Computed values

r2SCAN+rVV10 run on ordered FeTe₀.₅Se₁.₅ (Pm, monoclinic) finished: ρ = 7.54 g/cm3, E_coh per atom = 3.64 eV per atom
an optimally tuned hybrid (PBE-based) run on Ti₂ON₂ (P1, triclinic) finished: theoretical band gap indirectness (E_dir − Eg) from the optimally tuned hybrid = 0.00 eV, tuned percentage of short-range HF exchange = 10.6 %, mean-square spread of the Wannier orbital chosen for optimal tuning = 1.96 Å²
r2SCAN+rVV10 run on CoGaSe₃ (P1, triclinic) (remark: the magnetic order is undecided) finished: maximum atomic magnetic moment μ_max = 2.38 Bohr magnetons, magnetic polarization J = 0.06 T, absolute DOS spin polarization at EF = 59 %
r2SCAN meta-GGA run on NaAl2Sb2O6F (R32) finished: theoretical band-gap energy = 3.57 eV
r2SCAN meta-GGA run on ordered Mg₀.₁₂₅Zn₀.₈₇₅Co₂S₄ (P4̄3m, cubic) finished: ρ = 4.59 g/cm3, energy relative to the most stable decomposition products = 14 meV per atom, E_coh per atom = 3.91 eV per atom
r2SCAN+U run on CoGaNbO₆ (P1̄, triclinic) (remark: the magnetic order is undecided) finished: maximum atomic magnetic moment μ_max = 0.46 Bohr magnetons, magnetic polarization J = 0.13 T, energy of the lowest non-ferromagnetic order relative to the ferromagnetic state = 0.0 meV per magnetic atom
r2SCAN+U run on BaCoPtO₄ (P4/mbm, tetragonal) (remark: the magnetic order is undecided) finished: maximum atomic magnetic moment μ_max = 1.79 Bohr magnetons, magnetic polarization J = 0.00 T, absolute DOS spin polarization at EF = 0.00 %, energy of the lowest non-ferromagnetic order relative to the ferromagnetic state = -1 meV per magnetic atom
r2SCAN+rVV10 run on GaSe (Iba2), (110) surface (remark: may be polar) finished: surface energy σ = 0.62 J/m²
r2SCAN+rVV10 run on MgTe (magnesium telluride) (P4₂/mnm, tetragonal), (201) face finished: surface energy σ = 0.43 J/m²
r2SCAN meta-GGA run on ZrTiGe₂N₅ (P2₁/m, monoclinic) finished: magnetic moment = 0.00 μ_B/atom
r2SCAN meta-GGA run on NiGa₂ZrN₄ (Cm, monoclinic) (remark: the magnetic order is undecided) finished: maximum atomic magnetic moment μ_max = 1.45 Bohr magnetons, magnetic polarization J = 0.25 T
r2SCAN meta-GGA run on FePd2Al3 (P4/mmm) finished: shear elastic modulus = 76 GPa, tensile modulus = 195 GPa
r2SCAN+rVV10 run on AsF (arsenic monofluoride) (P2₁, monoclinic) finished: heat of formation = -1.49 eV per atom
r2SCAN meta-GGA run on Fe₂Al₂Si₃ (P4₂/n, tetragonal) finished: theoretical band-gap energy = 0.36 eV
HSE06 hybrid DFT run on KMn₂H₅ (Cmmm, orthorhombic) finished: theoretical minimum direct band gap = 1.57 eV
r2SCAN meta-GGA run on ZnMnO₂ (I4̄2d, tetragonal) finished: bulk modulus = 135 GPa
r2SCAN meta-GGA run on L21 Cu₂ZrAl finished: bulk modulus = 141 GPa
r2SCAN+U run on MnAl₂O₄ (manganese aluminum oxide) (Pnma, orthorhombic) finished: mean atomic volume = 10.5 Å³ per atom
r2SCAN meta-GGA run on Cs₄Ag₂VPS₈ (P1, triclinic) finished: heat of formation = -1.03 eV per atom
r2SCAN+rVV10 run on Ca₃LaGaSb₄ (P2₁/c, monoclinic) finished: ρ = 4.87 g/cm3, energy relative to the most stable decomposition products = 20 meV per atom, E_coh per atom = 3.88 eV per atom, DOS at EF = 0.02 per eV per atom
r2SCAN meta-GGA run on Be2B6O11 (P-1) finished: heat of formation = -2.63 eV per atom
r2SCAN meta-GGA run on hcp cobalt metal (P6₃/mmc, hexagonal) finished: ρ = 9.21 g/cm3, energy relative to the most stable decomposition products = 34 meV per atom, E_coh per atom = 4.70 eV per atom, DOS at EF = 0.79 per eV per atom; vs experiment: density 8.9 g/cm³ (α, hexagonal), cohesive energy 4.39 eV per atom (hcp)
r2SCAN+U run on Ni₂InGaO₅ (P1̄, triclinic) finished: theoretical minimum direct band gap = 2.03 eV
r2SCAN+U run on LaNiInRuO₆ (P4₂, tetragonal) finished: ρ = 7.21 g/cm3, energy relative to the most stable decomposition products = 35 meV per atom
r2SCAN meta-GGA run on Co₅Ni₆Al (Pmmm, orthorhombic) finished: mean atomic volume = 10.8 Å³ per atom
the RPA on the spins' coupling (on r2SCAN+U's orbitals) run on NiFe₂O₄ (NFO) (Imma, orthorhombic) finished: E_AFM − EFM (RPA) = -188 meV per magnetic atom
r2SCAN meta-GGA run on Ta₃N₂ (R3̄c, rhombohedral) finished: magnetic moment = 0.00 μ_B/atom
r2SCAN+rVV10 run on Ti₄CO₂ (P3̄m1, trigonal) finished: mean atomic volume = 11.1 Å³ per atom
diffusion Monte Carlo on cohesion (with LDA's fixed nodes, against r2SCAN) run on SbF₃ (antimony(III) fluoride) (Ama2, orthorhombic) finished: diffusion Monte Carlo correction to the cohesive energy = -0.04 eV per atom
r2SCAN+rVV10 run on ThSb (thorium monoantimonide) (Fm3̄m, cubic) finished: shear elastic modulus = 34.8 GPa, tensile modulus = 92.1 GPa
r2SCAN meta-GGA run on Ca₄CoN₄ (I4/m, tetragonal) finished: shear elastic modulus = 37 GPa, tensile modulus = 95 GPa
r2SCAN meta-GGA run on TiTaN₃ (Amm2, orthorhombic) finished: theoretical band-gap energy = 1.36 eV